DFT results

## 4H-SiC(0001), with one OH on each top Si atom, ordered monolayer of the aminosilane C16H37NSi (O-H* + R-SiMe2(NMe2) → O-SiMe2R* + HNMe2, R = dodecyl)
BEEF-vdW on rev-vdW-DF2 geometries results
remark: not checked against measurements; on the hexagonally stacked one of this polytype's two terraces; a small difference, which magnifies errors
differential reaction energy per molecule from 2.04 to 2.44 molecules/nm² (negative = favorable): 1.3 eV

## unfunctionalized RuAl(110), ordered monolayer of the thiol C12H23F3S (R-SH → RS* + ½ H2, R = 12,12,12-trifluorododecyl)
optB88-vdW on rev-vdW-DF2 geometries results
remark: not checked against measurements; r2SCAN+rVV10's magnetism here may be an artefact; a small difference, which magnifies errors
differential reaction energy per molecule from 3.19 to 3.99 molecules/nm² (negative = favorable): -4.1 eV